crystal; space group; functional; HSE06 bandgap pressure coefficient dE_g/dP [meV per GPa]; band-gap deformation potential ∂Eg/∂ln V calculated with HSE06 [eV]
Ca4LaSbTe4; Cmcm; HSE06, on r2SCAN's cells; -68.8; 2.92